LAK on r2SCAN geometries run on amorphous InGaZnO4 of low density (5.24 g/cm³), O atom (bonded to 1 In, 1 Ga and 1 Zn at 1.82 to 2.05 Å) (the higher in coupling of 2 such), defect-free, quenched sample 5 (remark: such values missed their lab check; a learned potential made the glass) finished: ¹⁷O quadrupolar coupling constant C_Q = 5.02 MHz